First-principles data

Crystal & Symmetry & System & Theory & Remark & Result \\
\hline
Pt$_{2}$S$_{2}$SeTe & P1 & - & HSE06+D3(BJ) & - & density of states within about 0.4 eV of the Fermi level 0.176 states/eV per atom \\
RuNi$_{2}$Cu & P$\bar{6}$m2 & (11$\bar{2}$0) in-plane biaxial strain of +1% & HSE06 hybrid DFT & - & density of states within about 0.2 eV of the Fermi level 0.629 states/eV per atom; mean Fermi velocity 5.254 10⁵ m/s; energy relative to the unstrained cell 2.519 meV/atom; mean in-plane stress, positive in tension 3.448 GPa \\
TiPtRhZn & I$\bar{4}$m2 & cell parameters taken from TiPtNiZn & HSE06 hybrid DFT & - & calculated band gap 0.00 eV \\
CdIn$_{2}$SiO$_{6}$ & R3 & ε$_{biax}$ = +2.25% in the (0001) plane, all other strains zero & HSE06 hybrid DFT & - & calculated smallest direct gap 2.909 eV \\
V$_{2}$MoS$_{5}$Te & P3m1 & - & N12 & - & density of states within about 0.2 eV of the Fermi level 0.529 states/eV per atom; spin polarisation near the Fermi level -34.62 %; largest spin moment on one atom 0.656 μB \\
LiTaRuSi & F$\bar{4}$3m & - & rMS-RPBEl & - & calculated smallest direct gap 1.709 eV \\
beryllium peroxide (BeO$_{2}$) & Pa$\bar{3}$ & - & HSE06 hybrid DFT & - & formation energy -1.39 eV per atom \\
Cs$_{2}$SeI$_{4}$ & I4/mmm & - & r2SCAN meta-GGA & - & formation energy -1.16 eV per atom \\
Li$_{2}$GaAlO$_{4}$ & I$\bar{4}$ & - & GGA-PBEsol & without LO-TO splitting & highest zone-center phonon 712 cm⁻¹ \\
TiNiCuAl & P6$_{3}$mc & - & PET-OMat-S (machine-learned potential) & - & formation energy -0.42 eV per atom \\
Ag$_{8}$Ge & I4/mmm & - & optB88-vdW & - & density of states within about 0.4 eV of the Fermi level 0.277 states/eV per atom \\
CdSb$_{2}$ & I4$_{1}$22 & ε$_{biax}$ = +1.5% in the (110) plane, all other strains zero & optB86b-vdW & - & calculated band gap 0.00 eV \\